Computed values

| Crystal | Space group | Theory | Result |
|---|---|---|---|
| Dy$_4$MgRh | F$\bar{4}$3m | r2SCAN | mean Bader basin volume (Dy) 24.9 Å³; mean Bader basin volume (Mg) 25.3 Å³; mean Bader basin volume (Rh) 32.0 Å³ |
| AgAu4ZnAl2 | R-3m | r2SCAN | mean Bader basin volume (Ag) 15.5 Å³; mean Bader basin volume (Au) 22.1 Å³; mean Bader basin volume (Zn) 10.9 Å³; mean Bader basin volume (Al) 7.7 Å³ |